orthorhombic Si2CN4 (silicon carbodiimide nitride) (Aea2), Pb dopant on a C site
functional: hybrid DFT (HSE06)
ZPL energy for electron capture by the 0 charge state: 3.15 eV
relaxation energy E_rel (electron capture, initial charge 0): 1.82 eV
emission peak energy for radiative electron capture in charge state 0: 1.33 eV
300 K emission peak width (FWHM) for capture of a CBM electron by the 0 charge state: 0.85 eV